Computed values

compound	case	method	remark	(+2/+1) charge transition level above the VBM of 4H-SiC [eV]	+2/+1 ionization level below the CBM of 4H-SiC [eV]	(+2/+1) charge transition level above the VBM of amorphous SiO$_2$ [eV]	trap level (+2/+1) below E$_C$ of a-SiO$_2$ [eV]
C_i near the interface of nitrided SiO$_2$ with polar-face 4H-SiC	5.6 Å into the amorphous SiO2 from interface 2, the C face, (000-1), of 4H-SiC against nitrided SiO2, bonded to 2 O + 1 Si at charge +2, bonded to 1 O + 2 Si at charge -2	DFT-HSE06	one site in one model; a metastable level; not converged with the cell's size; this method missed its lab check	1.32	1.81	3.64	3.83